- NiIrB (space group P2_1/m): r2SCAN, from the Fermi surface mean free-carrier plasma frequency ωpl 5.60 eV
- NaYP4O12 (space group C2/c): r2SCAN+rVV10 formation enthalpy -2.67 eV atom⁻¹
- AgScO2 (space group P6_3/mmc): PBEsol, with the gap widened to HSE06's ion-clamped dielectric constant (Eg increased to the HSE06 value) 5.1, total (electronic + ionic) dielectric constant with the gap shifted to that of HSE06 12.8
- HfNiAu (space group P-6m2): DFT (r2SCAN) net magnetization 0.00 μB per atom